Calculated properties

[r²SCAN+rVV10] antifluorite dilithium oxide: magnetic moment = 0.00 Bohr magnetons per atom
[r²SCAN0] ScGeTe4 (C2/m): magnetic moment = 0.00 Bohr magnetons per atom
[PBEsol] Y2Mg2Ti intermetallic (I4/mmm) (remark: the magnetic order is undecided): magnetic moment = 0.00 Bohr magnetons per atom
[r²SCAN] Hf3ZrZnGa11 intermetallic (P4mm): magnetic moment = 0.00 Bohr magnetons per atom
[r²SCAN+rVV10] lead titanium oxide PbTi3O7 (P2_1/m): magnetic moment = 0.00 Bohr magnetons per atom
[r²SCAN] MnCo2Sn3 intermetallic (Cmmm): magnetic moment = 0.00 Bohr magnetons per atom
[r²SCAN+U+rVV10] K6Na2MnMo6O24·12H2O (R-3m) (remark: the magnetic order is undecided): magnetic moment = 0.04 Bohr magnetons per atom
[r²SCAN+rVV10] Rb2GeS3 (C2/m): magnetic moment = 0.00 Bohr magnetons per atom